Computed values

crystal; case; functional; remark; segregation energy vs. lowest-energy bulk site in Ru (E_seg < 0: bound) [eV]
interstitial O at the hcp Ru (12 -10 -2 3)/(-4 -6 10 13) asymmetric 53° boundary; site 1 of 161, sorted from most to least stable with an ML potential, 0.77 solute atoms nm⁻²; r2SCAN meta-GGA; not checked against measurements; -2.54